Simulation summary

Within PET-OMAD-S+D3(BJ) (machine-learned potential), BaSrAl4S4Se4 (space group C222) is found to have a shear modulus (Hill average) of 22.94 GPa, a Young's modulus (Hill average) of 57.52 GPa, a highest zone-centre vibration of the computed cell of 479.6 cm⁻¹, an energy of mixing from BaAl2S2Se2 and SrAl2S2Se2 in the Cccm structure of 3.141 meV/atom, a Poisson's ratio (Hill average) of 0.254 and a longitudinal speed of sound in a polycrystal of 4.288 km/s.
GaBNP (space group P3m1) was studied in PBEsol, where its calculated widest gap near the Fermi level equals 0.424 eV and its calculated gap between filled and empty levels equals 0.424 eV.
Within r2SCAN+SOC, As substituting for Si in CrB-type YSi (space group Cmcm) (1 in 16) is found to have a density of states within about 0.4 eV of the Fermi level of 0.480 states/eV per atom.
Within r2SCAN+SOC, a neutral Sn-on-La antisite (next to 1 P, 2 Sn and 3 Te) in La4SnPTe2 (space group P2/m) (32-atom cell) is found to have a density of states within about 0.4 eV of the Fermi level of 0.316 states/eV per atom.